compound & symmetry & theory & result \\
\hline
Sr4Bi6O19 & I23 & r2SCAN meta-GGA & mean on-site interatomic force constant (IFC) for Sr 77 N/m; mean on-site interatomic force constant (IFC) for Bi 464 N/m; mean on-site interatomic force constant (IFC) for O 171 N/m \\
zirconia (ZrO2) & Pnma, orthorhombic & r2SCAN meta-GGA & mean on-site interatomic force constant (IFC) for Zr 368 N/m; mean on-site interatomic force constant (IFC) for O 219 N/m \\
MgB9N & R-3m & r2SCAN meta-GGA & mean on-site interatomic force constant (IFC) for Mg 76 N/m; mean on-site interatomic force constant (IFC) for B 391 N/m; mean on-site interatomic force constant (IFC) for N 498 N/m \\
BaMgB2O5 & P2_1/c, monoclinic & r2SCAN meta-GGA & mean on-site interatomic force constant (IFC) for Ba 116 N/m; mean on-site interatomic force constant (IFC) for Mg 180 N/m; mean on-site interatomic force constant (IFC) for B 631 N/m; mean on-site interatomic force constant (IFC) for O 346 N/m \\
GeNb2O6 & R3m & r2SCAN meta-GGA & mean on-site interatomic force constant (IFC) for Ge 136 N/m; mean on-site interatomic force constant (IFC) for Nb 498 N/m; mean on-site interatomic force constant (IFC) for O 209 N/m \\
BaMg2S3 & Immm, orthorhombic & r2SCAN meta-GGA & mean on-site interatomic force constant (IFC) for Ba 55 N/m; mean on-site interatomic force constant (IFC) for Mg 94 N/m; mean on-site interatomic force constant (IFC) for S 97 N/m \\
TiSe5 & Cmcm, orthorhombic & r2SCAN+rVV10 & mean on-site interatomic force constant (IFC) for Ti 202 N/m; mean on-site interatomic force constant (IFC) for Se 113 N/m \\
MnPtF6 & R-3, rhombohedral & r2SCAN+U & mean on-site interatomic force constant (IFC) for Mn 161 N/m; mean on-site interatomic force constant (IFC) for Pt 819 N/m; mean on-site interatomic force constant (IFC) for F 148 N/m \\
EuFe4Sb12 & Im-3 & r2SCAN meta-GGA & mean on-site interatomic force constant (IFC) for Eu 44 N/m; mean on-site interatomic force constant (IFC) for Fe 182 N/m; mean on-site interatomic force constant (IFC) for Sb 119 N/m \\
Zr5Sn4 & P6_3/mcm, hexagonal & r2SCAN meta-GGA & mean on-site interatomic force constant (IFC) for Zr 138 N/m; mean on-site interatomic force constant (IFC) for Sn 142 N/m \\
CdZnTeSe & I2_12_12_1, orthorhombic & r2SCAN+rVV10 & mean on-site interatomic force constant (IFC) for Cd 84 N/m; mean on-site interatomic force constant (IFC) for Zn 90 N/m; mean on-site interatomic force constant (IFC) for Te 126 N/m; mean on-site interatomic force constant (IFC) for Se 117 N/m \\
Sr2ZnAsP & Cmc2_1, orthorhombic & r2SCAN+rVV10 & mean on-site interatomic force constant (IFC) for Sr 85 N/m; mean on-site interatomic force constant (IFC) for Zn 71 N/m; mean on-site interatomic force constant (IFC) for As 108 N/m; mean on-site interatomic force constant (IFC) for P 96 N/m \\
wurtz-kesterite Li2ZnGeSe4 & - & r2SCAN meta-GGA & mean on-site interatomic force constant (IFC) for Li 42 N/m; mean on-site interatomic force constant (IFC) for Zn 96 N/m; mean on-site interatomic force constant (IFC) for Ge 220 N/m; mean on-site interatomic force constant (IFC) for Se 121 N/m \\
BaY2Si3O10 & P21/m & r2SCAN meta-GGA & mean on-site interatomic force constant (IFC) for Ba 87 N/m; mean on-site interatomic force constant (IFC) for Y 251 N/m; mean on-site interatomic force constant (IFC) for Si 735 N/m; mean on-site interatomic force constant (IFC) for O 299 N/m \\
La2InO2 & I4/mmm, tetragonal & r2SCAN meta-GGA & mean on-site interatomic force constant (IFC) for La 169 N/m; mean on-site interatomic force constant (IFC) for In 26 N/m; mean on-site interatomic force constant (IFC) for O 125 N/m \\
Cr2AlC & R3m & r2SCAN meta-GGA & mean on-site interatomic force constant (IFC) for Cr 258 N/m; mean on-site interatomic force constant (IFC) for Al 129 N/m; mean on-site interatomic force constant (IFC) for C 270 N/m \\
orthorhombic SiP & Cmc21 & r2SCAN+rVV10 & mean on-site interatomic force constant (IFC) for Si 247 N/m; mean on-site interatomic force constant (IFC) for P 193 N/m \\